DFT results

crystal & symmetry & theory & remark & result \\
\hline
C10H11Cl4GaN2 & Cmc21 & HSE06 & - & calculated direct band gap 4.69 eV; calculated E$_g$^SOC 4.63 eV \\
K$_3$Sc$_2$MoO$_6$ & C2/m & HSE06 & - & calculated direct band gap 2.93 eV \\
La$_2$HfVN$_5$ & Cmc2$_1$ & HSE06 & - & calculated direct band gap 1.92 eV; calculated E$_g$^SOC 1.78 eV; calculated spin-orbit-corrected direct band-gap energy 1.92 eV \\
MnSO$_4$ & Pnma & HSE06 & - & calculated direct band gap 5.93 eV \\
RbSmO$_2$ & R-3m & HSE06 & 4f levels left out & calculated direct band gap 5.04 eV \\
GaSbO4 & P21/c & HSE06 & - & calculated direct band gap 3.10 eV; calculated E$_g$^SOC 3.10 eV; calculated spin-orbit-corrected direct band-gap energy 3.10 eV \\
BaMnS3 & P63/mmc & HSE06 & - & calculated direct band gap 0.62 eV \\
LaTiVO$_6$ & P3 & HSE06 & - & calculated direct band gap 4.16 eV; calculated E$_g$^SOC 4.11 eV \\
Zn$_2$(O$_2$)F$_4$ & Cm & r2SCAN+rVV10 & - & calculated direct band gap 2.93 eV \\
BaCaMnS$_3$ & Pnma & r2SCAN & - & calculated direct band gap 1.83 eV \\
TaTcIrAl & F-43m & HSE06 & - & calculated direct band gap 1.03 eV; calculated E$_g$^SOC 0.31 eV; calculated spin-orbit-corrected direct band-gap energy 0.95 eV \\
Rb$_3$CeSm$_3$Se$_8$ & R-3m & HSE06 & 4f levels left out & calculated direct band gap 2.06 eV \\
KCaNdCl$_6$ & P-31c & r2SCAN+rVV10 & 4f levels left out & calculated direct band gap 5.60 eV \\
Ra$_2$Cu$_2$CmNbO$_8$ & P4/mmm & HSE06 & - & calculated direct band gap 2.12 eV \\
C$_6$H$_5$ClN$_2$O$_2$ & P-1 & HSE06 & - & calculated direct band gap 2.77 eV; calculated E$_g$^SOC 2.77 eV \\
Ge$_2$Ta$_2$O$_7$ & Cmc2$_1$ & HSE06 & - & calculated direct band gap 3.53 eV; calculated E$_g$^SOC 2.95 eV; calculated spin-orbit-corrected direct band-gap energy 3.52 eV \\